DFT results

GaAs, substitutional Cu on the Ga site complexed with substitutional O on the As site (Cu_Ga–O_As), defect charge -1, point group C3v; RPBE at r²SCAN's lattice; average distance between the defect O and its 3 neighbouring Ga atoms in a supercell of 64 lattice sites sampled at a single k-point: 2.030 Å